DFT results

Calculations on a (010)-oriented surface of Hf5TaC6 (space group C2/m, no. 12) (4.9 Å film) with HSE (remark: doubtful: it includes the strain energy of another functional's geometry) yield a surface energy of 4.0 J m⁻². With MACE-MPA-0 (machine-learned potential), we obtain for Zr5In (space group Cmmm, no. 65) a Voigt–Reuss–Hill shear modulus of 32.68 GPa, a Young's modulus (Voigt–Reuss–Hill average) of 87.63 GPa, a Voigt-Reuss-Hill Poisson ratio ν_VRH of 0.341, a longitudinal wave velocity of the polycrystalline aggregate of 4.397 km/s, an aggregate shear-wave velocity V_S of 2.162 km/s and a Θ_D (elastic) of 255.7 K.